1. GeTiO3 (space group Pm-3m): GW (G0W0@PBE) calculated electronic band gap 3.10 eV
2. NaRbH2O2 (space group Pm), +1% (001) biaxial strain: PBE V/N 17.6 Å3/atom
3. dhcp Co (space group P63/mmc): r2SCAN magnetic moment 1.77 μ_B/atom; vs measured: Co (phase not stated): saturation moment per atom = 1.72 μB (saturation, low temperature)
4. Pt4GeSi3 (space group Cmc21): PET-OMat-S (machine-learned potential) enthalpy of formation -0.61 eV/atom
5. Hf2TiSiO8 (space group I-4m2): HSE06 calculated electronic band gap 5.54 eV
6. Al3Zr4 (space group P6/mmm), +1.2% (0001) biaxial strain: r2SCAN near-Fermi-level density of states (DOS, window half-width ≈ 0.2 eV) 0.437 states/eV per atom, strain energy 4.236 meV atom⁻¹, average in-plane stress (tensile positive) 2.815 GPa
7. HfZrO4 (space group Pc): PBE0@PBE calculated minimum direct energy gap 6.982 eV
8. SnIn3Ag3Sb (space group Pmm2): r2SCAN (remark: doubtful: it includes the strain energy of another functional's geometry) enthalpy of formation 0.11 eV/atom